First-principles data

1. CuAl2-type iron distannide: optB86b-vdW (remark: not the ground state) average DOS within approximately ±0.4 eV of the Fermi level 0.642 states/eV per atom, spin polarization near the Fermi level -31.21 %, largest atomic spin magnetic moment 1.625 μ_B; vs experiment: ordered moment 1.6 μB (tetragonal, for Fe, neutron diffraction)